DFT results

Ca3GeSe4 in P4/mmm, on the lattice of Ca3SnSe4
functional: MACE-MPA-0 (machine-learned potential)
shear modulus (Hill average): 29.24 GPa
Young's modulus (Hill average): 71.17 GPa
elastic constant C11: 84.26 GPa
elastic constant C12: 31.27 GPa
elastic constant C13: 16.24 GPa
elastic constant C33: 82.77 GPa

CaIrO3-type alumina
functional: LMBJ
hole mass (harmonic mean over directions): 1.206 m_e

CuPTe3 in Cmc2_1, #36
functional: MACE-MPA-0 (machine-learned potential)
volume: 27.1 Å³/atom

W3CrTa4N4 in I4mm, #107, under biaxial strain of -1.5% in the (001) plane
functional: HSE
remark: doubtful
energy relative to the unstrained cell: 12.38 meV/atom

C5FeO5 in C2/c, -1% biaxial strain in the (001) plane
functional: r2SCAN+rVV10
remark: doubtful
hole mass (harmonic mean over directions): 5.837 m_e

Pd3CuSr2P4 in P-4m2, #115, under biaxial strain of +3% in the (001) plane
functional: GGA-PBEsol
volume: 18.0 Å³/atom

MgMn2Sn2O5 in Cm
functional: HSE
remark: not the ground state; doubtful: it includes the strain energy of another functional's geometry
formation energy: -1.63 eV/atom

Ni3Cd in I4/mmm, spins ferromagnetic
functional: r²SCAN
theoretical band gap: 0.00 eV